Simulation summary

formula, space group, case, method, remark, result
As3 Ga3 In2 P2, No. 8, +1.5% (010) biaxial strain, DFT (PBEsol), -, unit-cell parameter a 13.64 Å; cell length b 4.022 Å; lattice parameter c 10.10 Å; calculated density 4.990 g/cm^3; mean distance to the closest neighbouring atom 2.454 Å; shortest In nearest-neighbour distance 2.545 Å
PdTe2 (palladium ditelluride), No. 164, -, DFT (PBE), without LO-TO splitting, top zone-centre optical mode 180 cm⁻¹
TaNbCo4, F-43m, spins alternating (001) planes, DFT (PBE), -, net magnetic moment μ 0.00 μ_B/atom
Ba4Y2ScInSe10, Cm, -, DFT (PBEsol), -, reciprocal of the direction-averaged inverse hole effective mass 0.459 m_e